Calculated properties

| Formula | Case | Theory | Remark | log10(r<sub>net</sub> / s⁻¹) per site at 150 °C, competing reactions neglected | log10(r<sub>net</sub> / s⁻¹) per site at 250 °C, competing reactions neglected | log10(r<sub>net</sub> / s⁻¹) per site at 350 °C, competing reactions neglected |
|---|---|---|---|---|---|---|
| clean (110) surface of molybdenum | reaction Mo(cht)(CO)3 → Mo(cht)(CO)2* + CO* (Mo(cht)(CO)3 = tricarbonyl(cycloheptatriene)molybdenum) at a full inhibitor layer of butylphosphonic acid (bound by BuPO3H2 → PC4H10O3* + ½ H2; 5.9 per nm²), less one molecule per cell,, 1.54 nm² cell, gas at 10 Pa | transition-state theory on r2SCAN+rVV10 | not checked against measurements; from a constrained structure, not a true saddle; the final products' energy is unknown; the inhibitors move aside, over an unknown barrier; the reference layer relaxed to a lower form; with estimated vibrations | -90.4 | -74.0 | -62.8 |